DFT results

## bare Cu(111) versus amorphous Si3N4 with 4.3 NH2 and 4.3 NH per nm², initial uptake of bis(acetylacetonato)dioxomolybdenum with no inhibitor, precursor at 10 Pa
transition-state theory on optB88-vdW//r2SCAN+rVV10 (no better than guessing on published processes) results
remark: r2SCAN+rVV10 missed its lab check on sticking probabilities; first steps on ideal surfaces, not a film's selectivity; one patch of a glass that a learned potential made; the slab has a lower form; this approach missed its lab check on selectivity; uptake on Cu(111) may be too high; uptake on Si3N4 may be too low
log10 of the uptake rate on Cu(111) over that on Si3N4 (150 °C): -0.3
log10 of the uptake rate on Cu(111) over that on Si3N4 (250 °C): -0.9
log10 of the uptake rate on Cu(111) over that on Si3N4 (350 °C): -0.9